Within r2SCANh, K2Ag4S3 in C2/m is found to have a magnetic moment per atom of 0.00 μB/atom.

MnNb$_{3}$Se$_{6}$ in P6$_{3}$22 was studied in r2SCAN+rVV10, where its maximum atomic magnetic moment μ$_{max}$ equals 4.17 Bohr magnetons, its magnetic polarization J equals 0.24 T, its magnitude of the spin polarisation of the Fermi-level density of states equals 49 % and its magnetic energy difference ΔE = E$_{other}$ − E$_{FM}$ (lowest-energy other order) equals 4 meV per magnetic atom.